First-principles data

Compound, Symmetry, Theory, net magnetization [Bohr magnetons per atom]
Au1 Ni1 Pt1, #107, DFT (r2SCAN), 0.00
Np3Rh4P4, Immm, DFT (r2SCAN), 0.35
Ca1 Ni1 O8 Se2, #148, r2SCAN+U, 0.17
C2 Cr1 K1 O6, #148, r2SCAN+U, 0.30
Fe1 O24 P6 Sb3, #146, r2SCAN+U, 0.15
NaBeCrS3, Cmcm, DFT (r2SCAN), 0.00
Ce1 K2 O6 Pu1, #225, DFT (r2SCAN), 0.00
Eu1 Ge1 Pd1, #14, DFT (r2SCAN), 0.00
Ni7 Pd1, #187, DFT (r2SCAN), 0.68
Ac2 Mn1 S6 Sc1, #14, DFT (r2SCAN), 0.00
BaCaAg, Pmm2, DFT (r2SCAN), 0.03
Ga2 Sc1 Y1, #38, DFT (r2SCAN), 0.10
Nb1 Sn2 Ti3, #65, DFT (r2SCAN), 0.14
In6Ga3Br14, P3, r2SCAN+rVV10, 0.00
Am1 Rb1 Te4, #125, r2SCAN+rVV10, 1.05
BaSrCa2Rh, P4/mmm, DFT (r2SCAN), 0.09
Br7 Rb3 V1, #8, r2SCAN+U+rVV10, 0.09
Br2 Cl8 Os1, #12, r2SCAN+rVV10, 0.00
Sr5Ca3MnFe7O24, Cm, r2SCAN+U, 0.78
double perovskite Ca2NiWO6, -, r2SCAN+U, 0.00
Al3 Sc2 Zn1, #194, DFT (r2SCAN), 0.10
Cl3 F1 Pu2, #12, r2SCAN+rVV10, 2.00
Cu2 Mn1 Pt8, #12, DFT (r2SCAN), 0.00
Ce2 Hf1 N4 Pa1, #10, DFT (r2SCAN), 0.00